Calculated properties

| formula | system | method | remark | La segregation energy with respect to the middle of the slab (negative values favour segregation) [eV per La] |
|---|---|---|---|---|
| freestanding (-111)-oriented monoclinic Hf0.5Zr0.5O2 (P21/c) thin film with a thickness of 6 cation layers | Hf and Zr in alternate planes, 2×1 cell, bare, doped with 2 La for Hf and 1 O vacancy per 88 Å² cell, dopants in the outermost cation layer | PBEsol on r2SCAN+rVV10 geometries | the same calculation in r2SCAN+rVV10 missed its lab check | -1.687 |